Calculated properties

SevenNet-0 (machine-learned potential) run on Al2 Ru5 Ta2 Ti1 (P4/mmm, tetragonal) finished: B0 = 230 GPa
DFT-r2SCAN run on SrCaSe2S2 (Pnc2) finished: B0 = 52 GPa
DFT-PBEsol run on Au1 Ir1 Nb5 V1 (Pmm2, orthorhombic) finished: B0 = 221 GPa
DFT-r2SCAN run on SnGeSi5C (I-4) finished: B0 = 103 GPa
MACE-MPA-0 (machine-learned potential) run on Ba4 N1 P7 Ti4 (I-42m, tetragonal) finished: B0 = 53 GPa
DFT-PBEsol run on Pd1 Pt1 Se4 (P21/c, monoclinic) finished: B0 = 111 GPa
DFT-r2SCAN run on Ba2 Fe1 La1 O6 (Fm-3m, cubic) (remark: not the ground state) finished: B0 = 136 GPa
MACE-MPA-0 (machine-learned potential) run on Ge2 In1 La2 (P4/mbm, tetragonal) finished: B0 = 61 GPa